{"formula": "rhombohedral cadmium carbodiimide (CdCN2)", "sg": "R-3m", "xc": "PET-OMAD-S (machine-learned potential)", "elastic Debye temperature [K]": 301.0}
{"formula": "tetragonal ZrAl2Ga", "sg": "I4/mmm", "xc": "LDA", "elastic Debye temperature [K]": 519.8}
{"formula": "monoclinic ordered CdGeP0.5Sb0.5As", "sg": "C2", "xc": "SevenNet-l3i5 (machine-learned potential)", "elastic Debye temperature [K]": 197.0}
{"formula": "tetragonal TaPt3", "sg": "P4/mmm", "xc": "HSE06", "elastic Debye temperature [K]": 288.0}
{"formula": "Al2SnTe", "sg": "I-42d", "xc": "LDA", "elastic Debye temperature [K]": 267.8}
{"formula": "monoclinic CaZrSn2O7", "sg": "C2", "xc": "PBEsol", "elastic Debye temperature [K]": 335.5}
{"formula": "cubic VAu3", "sg": "Pm-3m", "xc": "PBEsol", "elastic Debye temperature [K]": 161.5}
{"formula": "NbW3Si8", "sg": "Pmmm", "xc": "PBEsol", "elastic Debye temperature [K]": 611.8}
{"formula": "monoclinic BaBi2S3O3", "sg": "Cm", "xc": "PBEsol", "elastic Debye temperature [K]": 204.5}
{"formula": "orthorhombic ordered In0.5Al0.5P0.5Sb0.5", "sg": "Pmc21", "xc": "PET-OMat-S (machine-learned potential)", "elastic Debye temperature [K]": 278.6}
{"formula": "monoclinic CaNi3ZnAl", "sg": "P2/m", "xc": "HISS", "elastic Debye temperature [K]": 408.0}
{"formula": "rhombohedral Cs2Rb2BeAs2", "sg": "R-3m", "xc": "PBEsol", "elastic Debye temperature [K]": 125.9}